First-principles data

DFT (PBEsol) run on Ta-Sn compound Ta2Sn in I4/mmm, #139, (001) surface plane, 9.0-Å-thick slab finished: density of states N(E) averaged over approximately E_F ± 0.2 eV = 0.901 states/eV per atom
DFT-LDA run on platinum palladium silicide (Pt2PdSi4) in R-3m, #166, gold substituting for platinum, 1 out of 8 (remark: doubtful: it includes the strain energy of another functional's geometry) finished: substitution energy E_sub = 1.76 eV